Calculated properties

DD-PBE0 on HSE06 geometries run on gallium nitride, Mn-N pair (Mn_Ga–Nᵢ), charge -1, spin 2, about Cs symmetry, nucleus: Ga with 5 N at 1.93 to 2.03 Å, 3.16 Å from the atom with the most spin finished: ⁶⁹Ga nuclear quadrupole coupling eQV_zz/h = 27.1 MHz, atomic spin population (Voronoi partitioning) = 0.010 electrons
DD-PBE0 on HSE06 geometries run on monoclinic gallium oxide, Be-Li pair (Be_Ga–Li_Ga), charge 0, spin 1/2, on the Ga site with 4 O at a mean 1.84 Å and the Ga site with 4 O at a mean 1.84 Å, about C1 symmetry, nucleus: Ga with 4 O at 1.82 to 1.87 Å, 1.87 Å from the atom with the most spin finished: ⁶⁹Ga nuclear quadrupole coupling eQV_zz/h = -21.1 MHz, atomic spin population (Voronoi partitioning) = -0.004 electrons